We ran harmonic transition-state theory on RPBE//rev-vdW-DF2 on the reaction CHCHCCHCCH* → CHCCHCCHC* + H* on Rh(100) and found that its log10 of the forward rate constant in s⁻¹ at 200 °C is 6.6, its log10 of the forward rate constant in s⁻¹ at 300 °C is 7.8, its log10 of the forward rate constant in s⁻¹ at 400 °C is 8.6 and its log10 of the site-normalized backward rate constant in s⁻¹ at unit coverages, 300 °C is 7.1. When Al(CH₃)₃Cl(a) → Al(CH₃)₃(a) + Cl(a) on the Ru(0001) facet is calculated with harmonic transition-state theory on RPBE//rev-vdW-DF2 (remark: a bond is so stretched that an adsorbate may be little more than its pieces; only an estimate, as no saddle converged), the log10 of the forward rate constant in s⁻¹ at 200 °C is 9.9, the log10 of the forward rate constant in s⁻¹ at 300 °C is 10.4 and the log10 of the forward rate constant in s⁻¹ at 400 °C is 10.8. We ran harmonic transition-state theory on optB88-vdW//rev-vdW-DF2 on the surface reaction CHCHCO_ads → C₂H₂_ads + CO_ads over Ir(100) (remark: the same calculation in rev-vdW-DF2 missed its lab check on barriers) and found that its log10 of the forward rate constant in s⁻¹ at 200 °C is 12.1, its log10 of the forward rate constant in s⁻¹ at 300 °C is 12.3, its log10 of the forward rate constant in s⁻¹ at 400 °C is 12.3 and its log10 of the site-normalized backward rate constant in s⁻¹ at unit coverages, 300 °C is -1.9.